First-principles data

CaPd2Ga3 (No. 191) was studied in DFT (LDA), where its energy of formation equals -0.70 eV per atom.